Simulation summary

Ta₈Nb₅ (P-1)
functional: MACE-MPA-0 (machine-learned potential)
bulk modulus: 183 GPa

zinc-blende magnesium selenide, substitutional Ni on the Mg site, 1 out of 27
functional: DFT-r2SCAN
remark: doubtful: the run may have ended in a false, metastable or unconverged electronic or spin state
substitution energy: 3.40 eV

TiNiAl₅ (R3m)
functional: DFT-PBEsol
density of states within about 0.4 eV of the Fermi level: 0.538 states/eV per atom

Mg₂Zn₅STe₆ (R3m), neutral vacancy on the Te sublattice (site 6 of 6), 42 atoms per supercell, pure elements as reference
functional: r2SCAN+rVV10
remark: doubtful: it includes the strain energy of another functional's geometry
formation energy: 3.48 eV

cinnabar-type mercury(II) selenide (P3₂21), substitutional Nb on the Hg site, 1 out of 12
functional: DD-r2SCANH
remark: doubtful: the moment doesn't fit the electron count, so bands are partly filled on this k-mesh
net spin moment of the cell: 1.5 μB
largest spin moment on one atom: 1.022 μB

Pt₈Ge(100) surface (I4/mmm), 16.5 Å thick
functional: DFT-PBEsol
work function: 5.18 eV

Sr3HfRu2O9 (P-3m1)
functional: SevenNet-0 (machine-learned potential)
volume: 13.1 Å³/atom

Ta₅Cu₄Ge₄ (P-1), substitutional Zr on the Ta site (11-fold site), 1 out of 10
functional: DFT-PBEsol
substitution energy: -1.02 eV

Sc₂Pd₅Au₅ (C2/m)
functional: r2SCAN+SOC
density of states within about 0.4 eV of the Fermi level: 0.307 states/eV per atom

CaMgCu (P31m), neutral vacancy on the Cu sublattice (next to 6 Ca and 3 Mg), 27 atoms per supercell, pure elements as reference
functional: DFT-r2SCAN
formation energy: 0.33 eV

NaCl-type indium monoarsenide, substitutional Mo on the In site, 1 out of 16
functional: PBEsol+DMFT
largest lasting moment of a d shell in the paramagnet: 0.180 μB
largest instantaneous moment of a d shell: 1.849 μB

WPt₆Au (P4/mmm), neutral W-on-Au antisite defect, simulation box of 32 atoms
functional: DFT-r2SCAN
mean outward shift of the defect site's first shell of neighbours: -0.077 Å
largest shift of a host atom: 0.115 Å

Zr₂NiAsP(11-20) surface (P6₃/mmc), 7.6 Å thick
functional: DFT-r2SCAN
surface energy: 1.87 J/m2

Sr₂CaAg₂ (P4/mbm), neutral Ag-on-Ca antisite defect, simulation box of 30 atoms
functional: BEEF-vdW
density of states within about 0.4 eV of the Fermi level: 0.660 states/eV per atom

InGaAl₃Sb₅ (R3m)
functional: HISS
theoretical band gap: 1.08 eV

HfWTi₂O₈ (Cmmm), neutral Hf-on-Ti antisite defect, simulation box of 24 atoms
functional: LAK
density of states within about 0.4 eV of the Fermi level: 0.491 states/eV per atom